{"compound": "post-reaction complex for the gas-phase ligand metathesis MoCl5 + AlI3 → MoCl4I + AlClI2", "system": "spin doublet", "method": "ωB97M-V//ωB97X-D3(BJ)", "remark": "not checked against measurements", "H(298 K) − ΣH(free reactants, 298 K) [kJ/mol]": -113.0}
{"compound": "β-N4Si3", "space_group": "P63/m, hexagonal", "system": "interstitial H complexed with interstitial O, net spin moment: 1 μB for charge 0, 0 μB for charge -1, metastable defect configuration for charge -1", "method": "DD-r2SCAN", "remark": "one charge is never the lowest (negative U)", "trap level E_t − E_v (0/1-) [eV]": 1.90, "trap depth E_c − E_t (0/1-) [eV]": 5.05}
{"compound": "monoclinic Ga2O3", "system": "Cr substitutional on Ga, charge +1, spin 1, on the Ga site with 6 O at a mean 2.00 Å, about Cs symmetry, nucleus: O with 1 Cr at 1.85 Å and 2 Ga at 1.89 Å, 1.85 Å from the atom with the most spin", "method": "r2SCAN on HSE06 geometries", "¹⁷O quadrupolar coupling constant C_Q [MHz]": 3.55, "site spin magnetisation (Voronoi-cell integration) [electrons]": -0.054}
{"compound": "I⁺ fragment ion production via e⁻ + GeBrI2 → GeBrI + I⁺ + 2e⁻ in the gas phase", "method": "ωB97M-V//ωB97X-D3(BJ)", "remark": "not checked against measurements", "thermochemical threshold at 0 K [eV]": 11.19}
{"compound": "fragmentation of adsorbed Ta(C2H4)F4 into TaF4 and C2H4 adspecies on Al-terminated Al3Ta(110)", "method": "optB88-vdW//rev-vdW-DF2", "remark": "this method puts whole depositions too far uphill", "energy change of the surface reaction, each species adsorbed on its own [eV]": 0.36}
{"compound": "methylated amorphous SiO2 with 2.8 Si-CH3/nm² and 1.4 OH/nm² (model of SiOCH)", "system": "bis(ethylcyclopentadienyl)ruthenium adsorbed on a full inhibitor layer of (diethylamino)trimethylsilane (bound by SiMe3(NEt2) + H* → SiC3H9* + C4H11N; 0.7 per nm²), 1.45 nm² supercell", "method": "transition-state theory on rev-vdW-DF2//r2SCAN+rVV10", "remark": "not checked against measurements; one patch of a glass that a learned potential made; the slab may have a lower form; with estimated vibrations", "Arrhenius desorption activation energy of the intact molecule at 250 °C [eV]": 0.61, "log10 of the molecular desorption rate constant in s⁻¹ at 150 °C": 11.0, "log10 of the molecular desorption rate constant in s⁻¹ at 250 °C": 12.4}
{"compound": "Mo2N", "space_group": "I41/amd, tetragonal", "system": "vacancy-mediated Co diffusion, Mo-substitutional, in a pair with V_Mo, rich limits at Δμ_i = 0 or zero vacancy formation energy, whichever is reached first, without other compounds", "method": "optB86b-vdW on r2SCAN geometries", "remark": "the same calculation in r2SCAN missed its lab check; the host's order may not be its lowest; the perfect host can distort, which makes this less sure; may not be converged with the cell's size; a lower path may be missing; diffusion in real samples may be far faster", "diffusion activation energy at the equilibrium vacancy concentration under Mo-rich conditions [eV]": 2.79, "diffusion activation energy at the equilibrium vacancy concentration under N-rich conditions [eV]": 2.54}
{"compound": "W (110), bare", "system": "reaction HfCl4 → HfCl3* + Cl* at a full inhibitor layer of 1,3-dimethylimidazol-2-ylidene (bound by IMe → C5H7N2* + ½ H2; 3.4 per nm²), less one molecule per cell,, at a gas pressure of 10 Pa, in a 1.48 nm² simulation cell", "method": "transition-state theory on optB88-vdW//r2SCAN+rVV10", "remark": "not checked against measurements; with estimated vibrations", "log k_b (base 10, backward reaction, s⁻¹) at 250 °C": 12.0, "log10 of the reactive sticking coefficient at 250 °C": 0.0}
{"compound": "gaseous As(NH2)⁺", "system": "doublet, cation of: amidoarsenic", "method": "ωB97X-D3(BJ)", "harmonic wavenumber of normal mode 1 of 6 in order of increasing frequency [cm-1]": 742, "harmonic wavenumber of normal mode 2 of 6 in order of increasing frequency [cm-1]": 820, "harmonic wavenumber of normal mode 3 of 6 in order of increasing frequency [cm-1]": 888, "harmonic wavenumber of normal mode 4 of 6 in order of increasing frequency [cm-1]": 1585, "harmonic wavenumber of normal mode 5 of 6 in order of increasing frequency [cm-1]": 3488, "harmonic wavenumber of normal mode 6 of 6 in order of increasing frequency [cm-1]": 3587}
{"compound": "N on O's site in amorphous In-Zn oxide (In:Zn = 1:1)", "system": "at an O site originally bonded to Zn at 1.96 Å, In at 2.02 Å, In at 2.14 Å, Fermi level at the conduction band minimum, against ½N2 and ½O2", "method": "HISS", "remark": "a learned potential made the glass; not checked against measurements, and a related check on crystals missed; one site in one model", "formation energy in charge state +1 [eV]": 5.66, "formation energy in charge state -1 [eV]": 4.30}
{"compound": "transfer of one I atom from adsorbed cyclo[CH(SiI3)CHCHCHCH] to the surface, giving cyclo[CH(SiI2)CHCHCHCH]*, on the silicon-terminated (10-12) facet of NbSi2", "method": "rev-vdW-DF2", "remark": "not checked against measurements; a bond is so stretched that an adsorbate may be little more than its pieces", "energy change of the surface reaction, each species adsorbed on its own [eV]": -1.77}
{"compound": "gas-phase DEA reaction CuClBr + e⁻ → CuBr⁻ + Cl", "method": "CCSD(T)//ωB97X-D3(BJ)", "remark": "not checked against measurements", "thermochemical threshold at 0 K [eV]": 1.09}
{"compound": "a-SiO2 on a-InGaZnO4 (model 2)", "system": "N on O's site with added H (charge 0; 0.6 Å into the amorphous InGaZnO4 from the interface; nearest its centre are H at 0.5 Å, N at 0.5 Å and Zn at 2.1 Å) in a stack", "method": "PBEsol on HSE06 geometries", "remark": "atoms' shifts narrowly missed their lab check; one small model of the interface", "initial-state contribution to the defect-induced O 1s binding-energy shift ΔE_B of an individual atom 3.7 Å from the defect center (algebraically higher of 2 distinct shifts at that distance) [eV]": 0.05, "defect-induced initial-state O 1s CLS of a single atom at 3.8 Å from the centre of the defect [eV]": 0.02, "defect-induced initial-state Si 2p CLS of a single atom at 3.9 Å from the centre of the defect [eV]": 0.08}
{"compound": "non-crystalline In–Ga–Zn oxide with [In]:[Ga]:[Zn] = 1:2:1", "system": "O atom (bonded to 1 In and 2 Ga; 3.79 Å from the defect) at an O vacancy (charge +2; the missing O was bonded to 3 Ga; nearest metals Ga at 2.5 Å, Ga at 2.7 Å, Ga at 3.3 Å, Zn at 3.3 Å and Zn at 3.4 Å)", "method": "DFT-r2SCAN", "remark": "not checked against measurements; a learned potential made the glass; includes a lasting rearrangement of the glass; without the cell's charged background, about 0.2 eV higher per unit of positive charge; with the core hole its sign may differ", "initial-state ΔBE(O 1s) vs. the O mean in the defect-free film [eV]": -0.35, "O 1s binding energy shift in the initial-state approximation, relative to the same atom without the defect [eV]": -0.15}
{"compound": "gaseous Si(OH)(OMe)2", "system": "name: hydroxodimethoxosilicon", "method": "B2GP-PLYP-D3(BJ)//ωB97X-D3(BJ)", "remark": "not checked against measurements", "first vertical ionization energy [eV]": 7.76, "AIE [eV]": 6.19, "EA (vertical) [eV]": 0.49, "adiabatic electron affinity (EA_a) [eV]": 1.30, "VDE (anion) [eV]": 2.32}
{"compound": "OZn", "system": "interstitial N, charge +1, spin 1, about Cs symmetry, nucleus: O with 4 Zn at 1.93 to 1.98 Å, 2.95 Å from the atom with the most spin, mean of 2 alike", "method": "PBEsol on HSE06 geometries", "¹⁷O hyperfine coupling (A_xx + A_yy + A_zz)/3 [MHz]": -6.54, "anisotropic ¹⁷O hyperfine coupling constant b (A∥ = a + 2b) [MHz]": -2.78, "¹⁷O quadrupolar coupling constant C_Q [MHz]": -0.80, "site spin magnetisation (Voronoi-cell integration) [electrons]": 0.033}
{"compound": "AlCl3 on GaN(0001) terminated by a 3:1 mix of NH2 and NH3 on the top Ga atoms", "system": "adsorbed without dissociation, 0.95/nm²", "method": "RPBE-D3//r2SCAN+rVV10", "remark": "not checked against measurements; the slab has an unscreened polarization field; counts from the monomer, though the vapour can be largely dimers", "adsorption energy E_ads (negative = exothermic) [eV]": -1.72}
{"compound": "CH3CC* + O* -> CH2CC* + OH* on Mo (110)", "method": "RPBE//rev-vdW-DF2", "activation energy relative to the separately adsorbed reactants [eV]": 1.87}
{"compound": "bare amorphous InGaZnO4", "system": "surface Zn atom (bonded to 2 O, and to Ru of the adsorbate; 0.9 Å below the adsorbate-free surface's top heavy atom) beside intact adsorbed Ru(EtCp)2, coverage 0.86 per nm²", "method": "r2SCAN on r2SCAN+rVV10 geometries", "remark": "one small patch, and a learned potential made the glass; a bond of the surface opens", "ground-state QTAIM charge of Zn [e]": 1.08, "final-state Bader charge of Zn, including the core-hole charge [e]": 1.55}
{"compound": "Sc/Ta co-substituted Pca2₁ HfO2 (Sc on 6.25% of cation sites, Ta on 6.25% of cation sites)", "system": "zero pressure, one Hf28Sc2Ta2O64 SQS", "method": "DFT (LDA)", "ε_r^S (static, mean)": 21.6, "static dielectric constant for E ∥ a (long axis), clamped cell": 19.5, "static dielectric constant along b at fixed strain": 24.0, "ε_33^S (static, polar axis c)": 21.4}
{"compound": "amorphous In-Ga-Zn oxide (In:Ga:Zn = 2:1:1)", "system": "Zn atom (bonded to 4 O; to 5 O without the defect; 4.00 Å from the defect) at an O vacancy (charge +2; the missing O was bonded to 2 In, 1 Ga and 1 Zn; nearest metals Zn at 2.2 Å, Ga at 2.4 Å, In at 2.4 Å, In at 2.6 Å and Zn at 3.5 Å)", "method": "HSE06 on r2SCAN geometries", "remark": "such values missed their lab check; a learned potential made the glass; the sign means little, as η is near 1", "⁶⁷Zn quadrupolar coupling constant C_Q [MHz]": -27.3}
{"compound": "hydroxylated monoclinic HfO2(-111) surface (2.3 terminal OH/nm², 2.3 bridging OH/nm²)", "system": "C atom (bonded to 2 H, C and Si) of intact adsorbed Si(nPr)Cl3, θ = 0.76 nm⁻²", "method": "r2SCAN ΔSCF on r2SCAN+rVV10 geometries", "remark": "not checked against measurements; at best metastable, as a reacted form is lower", "core-level C 1s binding-energy shift (relative to C bonded to 2 H, C and Si in gaseous Si(nPr)Cl3) [eV]": -1.28, "initial-state part of the C 1s shift (relative to C bonded to 2 H, C and Si in gaseous Si(nPr)Cl3) [eV]": -0.32, "final-state (screening) part of the C 1s shift (relative to C bonded to 2 H, C and Si in gaseous Si(nPr)Cl3) [eV]": -0.96}
{"compound": "an SnS-type monolayer of GeSe", "system": "at +4% biaxial strain, uniform polarization reversal at fixed lattice, at the transition state", "method": "r2SCAN+rVV10", "remark": "not checked against measurements", "shortest Ge–Se interatomic distance for Ge with 5 neighbours [Å]": 2.46, "longest Ge-Se distance for 5-coordinate Ge [Å]": 3.60}
{"compound": "unsupported 8-cation-layer ZrO2 (100) slab cleaved from the tetragonal P42/nmc phase", "system": "(a, b, c) = (3.6, 3.6, 5.2) Å for indexing, 2:1 Cl-for-O exchange on both faces, 1 O replaced per face per 37 Å² cell", "method": "r2SCAN+rVV10", "remark": "not checked against measurements", "bond length averaged over surface chlorine atoms attached to 1 cation [Å]": 2.38, "mean QTAIM charge of surface chlorine bonded to 1 cation [e]": -0.63, "mean d(M–Cl_2c) at the surface [Å]": 2.75, "average Bader charge of surface Cl_2c [e]": -0.71, "mean d(M–O_3c) at the surface [Å]": 2.09, "average Bader charge of surface O_3c [e]": -1.29}